First-principles data

Formula; Space group; Case; Theory; Remark; Result
Si-Ge oxidation in Si(OH)3-GeH3 (cluster model for SiGe) by peroxyethanoic acid with added HF, aqueous; -; 3 extra waters included explicitly, relative to the preassociated etchant at 1 M, multistep oxidation path; r2SCAN-D4/SMD//B3LYP-D4; "this method missed its lab check; the change with temperature is unreliable; ωB97M-V's barriers for Ge and SiGe are far above those from measured etch rates"; log10 of the per-bond transition state theory rate in s⁻¹ at 80 °C with 1 M preformed etchant complex 2.1
amorphous In-Ga-Zn-O (In:Ga:Zn = 2:3:1); -; "O atom (bonded to 2 In and 1 Ga; 3.22 Å from the defect) at interstitial H (charge -1; as H on metal; nearest metals Ga at 1.7 Å, Zn at 1.8 Å, Ga at 2.7 Å, Ga at 3.1 Å and In at 3.2 Å)"; LAK on r2SCAN geometries; "such values missed their lab check; a learned potential made the glass; usually not the lowest form at this charge"; NQCC C_Q for ¹⁷O 3.79 MHz
reaction CO* → C* + O* on Al/Co-terminated CoAl(110) precovered with 6.6 O per nm²; -; surface cell area 0.91 nm²; rev-vdW-DF2; "this method missed its lab check on clean surfaces' barriers; the program warned about an electronic state"; activation energy from the adsorbed reactant 1.61 eV
gas-phase reaction ReCl5 + HI → ReCl4I + HCl; -; -; PW6B95-D3(BJ)//ωB97X-D3(BJ) (ωB97X-V for some structures); "the same calculation in ωB97M-V missed its lab check on activation energies; strong spin-orbit coupling is left out"; activation enthalpy at 298 K relative to the separated reactants on the triplet surface 12.5 kJ/mol
wurtzite GaN; P63mc; Ca_{Ga}-Ca_{Ga} associate, charge -1, spin 1/2, about Cs symmetry, nucleus: Ga with 4 N at 1.94 to 1.96 Å, 3.36 Å from the atom with the most spin; HSE06; -; "nuclear quadrupole coupling constant (NQCC) of gallium-69 4.10 MHz; asymmetry parameter η 0.22; site spin magnetisation (Voronoi-cell integration) -0.002 electrons; s-projected spin magnetization within the atom's PAW sphere -0.001 electrons; p-orbital spin population in the atom's PAW sphere -0.001 electrons"
monoclinic ZrO2; P21/c; Ga_{Zr}-N_{O} associate, charge +4, at a 3-fold site of O, C1 symmetry, local vibrational mode: the highest of 3, mainly a stretch of O-N; r2SCAN; "its lab check passed, but had no case like this; the structure may be metastable in r2SCAN"; "change in harmonic vibrational frequency on ¹⁵N labelling of the ¹⁴N atom of the defect -27.6 cm^-1; ¹⁶O → ¹⁸O isotope shift of the harmonic frequency for an O atom 1.23 Å from the defect N atom -34.2 cm^-1"
bare, unpassivated NiSi(010) (space group No. 62, Pnma setting, b shortest); -; C atom (bonded to H and 2 C, and to Ni of the surface) of intact adsorbed Ru(EtCp)2, surface coverage 0.44 nm⁻²; RPBE ΔSCF on r2SCAN+rVV10 geometries; "not checked against measurements; the thin slab distorts; the surface is metastable, as it has a lower form; partly dissociated, with a bond stretched by over 18%"; ΔEB(C 1s) after adding the work function Φ of the adsorbate-free surface, relative to C bound to H, 2 C and Ru in gaseous (EtCp)2Ru (1.43, 1.43 and 2.18 Å from its non-H neighbors) -1.12 eV
Si2N2O; Cmc21; B_{Si}-N_{O} associate, charge +1, spin 1/2, about C1 symmetry, nucleus: N with 1 N at 1.53 Å and 1 Si at 1.75 Å, part of the defect and with the most spin; r2SCAN on HSE06 geometries; in a test radical the isotropic part was over 25% off the all-electron value; "isotropic part of the nitrogen-14 hyperfine tensor 47.3 MHz; axial part b of the ¹⁴N hyperfine interaction (A∥ = a_iso + 2b) 42.6 MHz"
gaseous TeMe(NEt2); -; name: (diethylamido)(methyl)tellurium; ωB97X-D3(BJ); -; "Te–C distance (center to ligand) 2.128 Å; Te–N distance 2.017 Å; angle subtended at Te by C and N 98 °"
MgO; Fm-3m; N_{O}-H_{i} associate, charge +1, Cs but nearly C3v symmetry, local vibrational mode: the 2nd highest of 3, a bend or wag of H across its bond to N; r2SCAN; -; "fraction of the mode's kinetic energy localized on the defect's H atom 0.94; fractional contribution to the mode kinetic energy from a Mg neighbour 1.88 Å away from the H of the defect 0.03; displacement angle θ relative to ⟨111⟩ (defect H) 18 °"
zinc blende InP; F-43m; P_{In} defect, total magnetic moment 0 μB for q = +2 and 1 μB for q = +1; HISS; such barriers missed their lab check, and real ones can be far lower; "Marcus electron-capture barrier, q = +2 0.00 eV; classical thermal barrier for hole capture from the 1D configuration-coordinate model, starting charge state +1 0.07 eV; hole capture barrier from Marcus theory (initial charge state +1) 0.16 eV"
one Se atom on free-standing graphene with a trivacancy; -; at the transition state for passing through; rev-vdW-DF2 on r2SCAN+rVV10 geometries; bonds of the sheet break open; net spin magnetisation 1.94 μB